First-principles data

PBEsol predicts that rhombohedral Al₅As₅Ga₂Sb₂ in R3m (remark: doubtful) has a c-axis lattice thermal conductivity at room temperature of 12.76 W/mK.
PBEsol predicts that hexagonal Ag₂GaInO₄ in P6̄m2 (remark: doubtful) has a c-axis lattice thermal conductivity at room temperature of 14.93 W/mK.
r2SCAN predicts that tetragonal Cd₃N₄W in I4̄2m (remark: doubtful: two programs disagree under PBEsol) has a c-axis lattice thermal conductivity at room temperature of 12.72 W/mK.
r2SCAN predicts that rhombohedral Al₂CO in R3̄m (at 12 GPa) (remark: doubtful) has a c-axis lattice thermal conductivity at room temperature of 24.84 W/mK.